DFT results

MACE-MPA-0 (machine-learned potential) gives ZnSnO2 [R3m] an energy of formation of -1.27 eV/atom.

GGA-PBEsol predicts that PbZr2Si3 [C2/m] (remark: doubtful: it includes the strain energy of another functional's geometry) has an energy of formation of -0.53 eV/atom.

r2SCAN+D3(BJ) gives rock-salt SiC [Fm-3m] (remark: doubtful: it includes the strain energy of another functional's geometry) an energy of formation of 0.41 eV/atom. In experiments on SiC (cubic, beta, F-43m), the formation enthalpy is -65.3 kJ/mol (298.15 K).

SevenNet-0 (machine-learned potential) gives rock-salt ZnO [Fm-3m] (remark: doubtful: it includes the strain energy of another functional's geometry) an energy of formation of -1.33 eV/atom. In the lab, ZnO (wurtzite, P63mc) shows a formation enthalpy of -350 kJ/mol, or -1.81 eV/atom (300 K).